Simulation summary

* Sb substituting for Si at the (114)[1-10] symmetric tilt grain boundary in C11b WSi2, substituting for Si 1.7 Å from the boundary plane, one solute atom per 0.82 nm²: r2SCAN (remark: not checked against measurements) segregation energy relative to a substitutional site in bulk WSi2 (negative = favorable segregation) -0.40 eV